{"formula": "HO2⁻-mediated Ge–Ge bond oxidation of the Ge model cluster GeH2F–GeH3 in water", "case": "3 further explicit waters, etchant at 1 mol/L, multistep oxidation", "xc": "ωB97M-V/SMD//B3LYP-D4", "remark": "this method missed its lab check", "electronic energy change on forming the reactant complex from the isolated reactants [kJ/mol]": -26.5, "ΔE_el(separated reactants → TS1, Ge–O formation + 2 H transfers) [kJ/mol]": -18.8, "electronic energy of the intermediate adduct with respect to the isolated reactants [kJ/mol]": -74.2, "ΔE_elec of the product complex vs. separated reactants [kJ/mol]": -447.2}
{"formula": "Si–Si oxidation reaction between the HO2⁻ anion and the Si(SiH3)(OH)F–SiH3 molecular cluster model of silicon in water", "case": "3 further explicit waters, etchant at 1 mol/L, multistep oxidation", "xc": "ωB97M-V/SMD//B3LYP-D4", "remark": "this method missed its lab check", "electronic energy change on forming the reactant complex from the isolated reactants [kJ/mol]": -79.7, "ΔE_el(separated reactants → TS1, Si–O formation + 2 H transfers) [kJ/mol]": -35.7, "electronic energy of the intermediate adduct with respect to the isolated reactants [kJ/mol]": -102.8, "electronic energy of the second transition state relative to the separated reactants (Si-O forms, Si-Si breaks and O-O breaks) [kJ/mol]": -68.5, "ΔE_elec of the product complex vs. separated reactants [kJ/mol]": -631.2}